First-principles data

Compound; Space group; Case; Functional; Remark; Formation energy relative to that of off-center W on Co's site [eV]; Formation energy relative to that of W's most stable site (extreme Co-rich limit, where a native defect costs no energy) [eV]; Formation energy relative to that of W's most stable site (extreme Si-rich limit, where a native defect costs no energy) [eV]; Formation energy relative to that of W's most stable site (chemical potentials midway between their two extremes) [eV]
CoSi2 (cobalt silicide); No. 225; pair made of the W interstitial and a vacancy on the Co sublattice, in a hole beside the vacant site; r2SCAN; not checked against measurements; -0.31; 1.48; 0.39; 0.86